DFT results

| Crystal | Symmetry | Method | Result |
|---|---|---|---|
| Au4 Ni3 | I4/mmm | r2SCAN meta-GGA | magnetisation 0.13 T; spin polarisation at Fermi level -23 % |
| Bi1 Fe1 Mg2 O6 | R3 | r²SCAN+U | gap slope with pressure 16.6 meV/GPa; calculated gap slope with log volume -2.66 eV; calculated least direct gap slope with log volume -2.66 eV; log moment slope with log volume 0.00; hydrostatic bulk modulus 160 GPa |
| Al5 Ga7 | C2/m | r2SCAN meta-GGA | shear modulus 8.8 GPa; Young's modulus 25.5 GPa; Poisson ratio 0.44; density 5.12 g/cm³; hydrostatic bulk modulus 67.3 GPa; universal anisotropy index 2.6 |
| VAu5 | Cmmm | r2SCAN meta-GGA | elastic constant (C11) 178 GPa; elastic constant (C12) 126 GPa; elastic constant (C13) 130 GPa; elastic constant (C22) 175 GPa; elastic constant (C23) 142 GPa; elastic constant (C33) 174 GPa |
| Cr1 O9 Sr3 Ti2 | C2/m | r²SCAN+U | hole mass (at 7° from [10−1]) 2.1 m_e; hole mass (along b) 7.5 m_e; hole mass (at 27° from [101]) 9.0 m_e |
| Bi1 La1 Se3 | Cmcm | r²SCAN+rVV10 | electron mass (along a) 0.38 m_e; electron mass (along b) 0.68 m_e; electron mass (along c) 2.9 m_e |
| Ag2 Au3 Pd1 | P2_1/m | r2SCAN meta-GGA | nearest neighbours (Pd–Au) 2.85 Å; nearest neighbours (Ag–Ag) 2.86 Å; nearest neighbours (Ag–Au) 2.86 Å |
| Br8 Mg3 V1 | R-3m | HSE06 hybrid DFT | sizes of the largest moments within atomic spheres (V) 2.59 μB |
| Nd(NO3)3·6H2O | P-1 | r²SCAN+rVV10 | mean Bader charge (N) 0.89 e; mean Bader charge (H) 0.64 e; mean Bader charge (Nd) 2.35 e; mean Bader charge (O) -0.85 e |
| Cd1 F8 Ni2 Zn1 | Cmmm | r²SCAN+U | distance to the next valence band of its spin 0.09 eV |
| Ge2 La5 Sn1 | I4/mcm | r2SCAN meta-GGA | electrons per atom (filled shells, La 5d) 2.1; band centre from the Fermi level (filled shells, La 5d) -1.59 eV; electrons per atom (filled shells, La 4f) 0.1; band centre from the Fermi level (filled shells, La 4f) -1.17 eV; electrons per atom (filled shells, Sn 5s) 1.4; band centre from the Fermi level (filled shells, Sn 5s) -6.96 eV |
| As1 Sb1 Ti1 Zr1 | P-3m1 | r2SCAN meta-GGA | reflectance (450 nm) 48 %; reflectance (550 nm) 47 %; reflectance (633 nm) 50 %; reflectance (650 nm) 50 % |
| Fe5Sn(PO4)6 | R3 | r²SCAN+U | volume 12.2 Å³ per atom |
| Sc8 Te1 | I4/mmm | r2SCAN meta-GGA | permittivity at 633 nm (ε1) -2.6; permittivity at 633 nm (ε2) 14 |
| Ge2 Ir1 La1 | Cmcm | r2SCAN meta-GGA | electrons per atom (filled shells, Ge 4s) 1.4; band centre from the Fermi level (filled shells, Ge 4s) -8.96 eV; electrons per atom (filled shells, Ge 4p) 2.7; band centre from the Fermi level (filled shells, Ge 4p) -3.29 eV |
| Ag1 S3 Sb2 Te1 | R-3m | r²SCAN+rVV10 | nearest neighbours (Ag–S) 2.45 Å; nearest neighbours (Sb–S) 2.69 Å; nearest neighbours (Ag–Te) 2.96 Å |